First-principles data

r²SCAN gives the Y–C complex ($\mathrm{Y_{Zr}}$–$\mathrm{C_{O}}$) in monoclinic ZrO$_{2}$ (space group P2$_{1}$/c, monoclinic) (ground-state configuration in each charge state) (remark: not checked against measurements) a lowest principal value of the elastic dipole tensor for q = +3, E$_{F}$ = E$_{VBM}$ (positive = expansive) of 10.8 eV, a middle eigenvalue of the elastic dipole tensor, charge state +3, E$_{F}$ at the valence band maximum (positive for lattice expansion) of 16.2 eV and a largest principal value of the elastic dipole tensor in charge state +3 with the Fermi level at the VBM (positive for lattice expansion) of 22.2 eV.
HSE gives the C–C complex ($\mathrm{C_{O}}$–$\mathrm{C_{O}}$) in alpha-Al$_{2}$O$_{3}$ (space group R$\bar{3}$c, rhombohedral) (ground-state configuration in each charge state) (remark: the supercell may bias an open shell's anisotropy; not checked against measurements) a lowest principal value of the elastic dipole tensor for q = +1, E$_{F}$ = E$_{VBM}$ (positive = expansive) of 5.6 eV, a middle eigenvalue of the elastic dipole tensor, charge state +1, E$_{F}$ at the valence band maximum (positive for lattice expansion) of 14.0 eV and a largest principal value of the elastic dipole tensor in charge state +1 with the Fermi level at the VBM (positive for lattice expansion) of 28.3 eV.